Formula	Symmetry	Functional	Remark	Magnetic moment per atom [μB/atom]
cubic chromium silicide CrSi	P213	SCAN	in its own antiferromagnetic order	0.0